At the DD-PBE0 on HSE06 geometries level, a pair made of Nb incorporated on the Zr sublattice and F at an interstitial site in monoclinic ZrO2 (charge +1, spin 1/2, about C1 symmetry, nucleus: Zr with 7 O at 2.05 to 2.28 Å, 4.27 Å from the atom with the most spin) (remark: a lower, rearranged state exists) shows a quadrupole coupling eQVzz/h of ⁹¹Zr of -27.5 MHz and a net spin on the atom (in its Voronoi cell) of 0.005 electrons.
At the r2SCAN on HSE06 geometries level, C on O's site next to Si on Hf's site in HfZrO4 (space group Pc) (polar orthorhombic phase, Hf and Zr in alternate (001) planes, charge +1, spin 1/2, on the O site with 2 Hf and 1 Zr at a mean 2.11 Å, about C1 symmetry, nucleus: Zr with 7 O at 2.09 to 2.26 Å, 3.12 Å from the atom with the most spin) shows a quadrupole coupling eQVzz/h of ⁹¹Zr of -37.9 MHz and a net spin on the atom (in its Voronoi cell) of 0.011 electrons.
According to DD-PBE0 on HSE06 geometries, a pair made of Al incorporated on the La sublattice and Zr incorporated on the La sublattice in hexagonal La2O3 (charge 0, spin 1/2, about Cs symmetry, nucleus: Zr with 5 O at 2.05 to 2.34 Å and 1 Al at 3.12 Å, part of the defect and with the most spin) (remark: not checked against measurements; this charge is never the stable one) has a quadrupole coupling eQVzz/h of ⁹¹Zr of -71.7 MHz.
According to r2SCAN on HSE06 geometries, a pair made of Y incorporated on the Hf sublattice and Zr incorporated on the Hf sublattice in monoclinic HfO2 (charge 0, spin 1/2, about C1 symmetry, nucleus: Zr with 7 O at 1.99 to 2.26 Å, part of the defect, 3.72 Å from the atom with the most spin) (remark: the sign means little, as η is near 1) has a quadrupole coupling eQVzz/h of ⁹¹Zr of -28.3 MHz.
According to HSE06, a pair made of Zr incorporated on the In sublattice and an In vacancy in cubic In2O3 (charge -1, spin 1/2, on the In site with 6 O at a mean 2.18 Å and the In site with 6 O at a mean 2.19 Å, about C1 symmetry, nucleus: Zr with 6 O at 1.97 to 2.26 Å, part of the defect, 5.37 Å from the atom with the most spin) (remark: this charge is never the stable one; the sign means little, as η is near 1) has a quadrupole coupling eQVzz/h of ⁹¹Zr of 37.5 MHz and a field-gradient asymmetry η of 0.98.
At the PBEsol on HSE06 geometries level, a pair made of Mg incorporated on the Al sublattice and Zr incorporated on the Al sublattice in AlN (charge +1, spin 1/2, about Cs symmetry, nucleus: Zr with 5 N at 2.03 to 2.91 Å, part of the defect, 5.03 Å from the atom with the most spin) shows a quadrupole coupling eQVzz/h of ⁹¹Zr of -15.0 MHz and a net spin on the atom (in its Voronoi cell) of 0.004 electrons.